Calculated properties

Formula & Symmetry & Theory & States at the Fermi level [per eV per atom] \\
\hline
YNiPt & Imma & r2SCAN & 0.45 \\
CaNiAl3 & Pnma & r2SCAN & 0.31 \\
Ag4ZnAl2 & R-3m & r2SCAN & 0.26 \\
Ca2PtCu4Ge3 & P-4m2 & r2SCAN & 0.36 \\